At the RPBE level, platinum in Fm-3m, cubic (tensile loading in the [111] direction, uniaxial stress state) (remark: the same calculation in r2SCAN missed its lab check; sensitive to the electronic smearing; in r2SCAN an instability sets in before the peak) shows an ideal tensile strength (first peak of the true stress) of 19.9 GPa. At the r2SCAN level, tungsten monocarbide in P-6m2, hexagonal (WC-type, uniaxial tension along [10-11], other stress components relaxed) (remark: this method missed its lab check) shows an ideal tensile strength (first peak of the true stress) of 48.4 GPa and a ratio of the ideal strength to the Young's modulus of 0.071. According to PBEsol, platinum dialuminide in Fm-3m, cubic (fluorite structure, [111] tension at a constant hydrostatic pressure of 8 GPa, other stress components relaxed, stress and strain relative to the hydrostatic state) (remark: not checked against measurements; in r2SCAN an instability sets in before the peak) has an ideal tensile strength (first peak of the true stress) of 22.9 GPa and an engineering tensile strain at the peak stress of 32.5 %. At the RPBE level, the substitutionally Zn-doped Σ5 (310)[001] symmetric tilt GB in fcc Cu (one Zn atom per 0.20 nm² of GB area, tension normal to the GB at 0 K, lateral lattice parameters fixed, 40-site bicrystal, minimum width 3.6 Å, GB spacing 12 Å) (remark: not checked against measurements; usually a few % past an instability) shows an ideal tensile strength (the highest normal stress) of 12.9 GPa. According to RPBE, an ordered alloy with Ge on 1 of 16 Mo sites in molybdenum in Im-3m, cubic (neutral Mo15Ge supercell, space group Pm-3m, uniaxial tension along [100], transverse stresses relaxed) (remark: not checked against measurements; earlier instabilities weren't tested) has an ideal tensile strength (first peak of the true stress) of 22.1 GPa, an engineering tensile strain at the peak stress of 12.5 % and a change in the ideal tensile strength from the pure host's of -19.4 %. According to RPBE, Sn in I41/amd (white-tin-type structure, in tension along [100], other stresses relaxed) (remark: the same calculation in r2SCAN missed its lab check; so low a stress is rough, and there may be a later peak; the structure may change to another form before the highest stress; the functionals may not fail in the same way; the crystal gives way abruptly) has an ideal tensile strength (first peak of the true stress) of 0.10 GPa. At the r2SCAN level, the Σ11 (113)[1-10] symmetric tilt grain boundary in fluorite NiSi2 (pulled along its normal at 0 K with the lateral lattice held, 42-site bicrystal 3.8 Å across at its narrowest with boundaries 12 Å apart, 450 eV cutoff) (remark: not checked against measurements; usually a few % past an instability) shows an ideal tensile strength (the highest normal stress) of 19.5 GPa. According to PBEsol, an ordered alloy with Ga on 1 of 16 Ge sites in germanium in Fd-3m, cubic (R3m Ge15Ga cell, zero net charge, [111] tensile loading, transverse and shear stresses relaxed) (remark: not checked against measurements; earlier instabilities weren't tested) has an ideal tensile strength (first peak of the true stress) of 13.9 GPa, an engineering tensile strain at the peak stress of 16.9 % and a change in the ideal tensile strength from the pure host's of 2.1 %. According to PBEsol, carborundum in P6_3mc, hexagonal (wurtzite, uniaxial tension along [10-10], all other stress components relaxed) (remark: the same calculation in r2SCAN missed its lab check) has an ideal tensile strength (first peak of the true stress) of 54.6 GPa. According to RPBE, an ordered alloy with Mn on 1 of 16 Ru sites in elemental ruthenium in P6_3/mmc, hexagonal (P-6m2 Ru15Mn cell, zero net charge, [0001] tensile loading, transverse and shear stresses relaxed) (remark: not checked against measurements; earlier instabilities weren't tested; the pure host has one before its peak) has an ideal tensile strength (first peak of the true stress) of 32.9 GPa, an engineering tensile strain at the peak stress of 11 % and a change in the ideal tensile strength from the pure host's of -17.4 %. At the PBEsol level, trinickel aluminide in Pm-3m, cubic (L1_2 phase, under uniaxial tensile stress along [110]) (remark: this method missed its lab check) shows an ideal tensile strength (first peak of the true stress) of 9.82 GPa and a ratio of the ideal strength to the Young's modulus of 0.038. At the rev-vdW-DF2 level, gallium monosulfide in P6_3/mmc, hexagonal (β-GaS structure, uniaxial tensile stress along [0001]) (remark: the same calculation in r2SCAN+rVV10 missed its lab check) shows an ideal tensile strength (first peak of the true stress) of 1.25 GPa.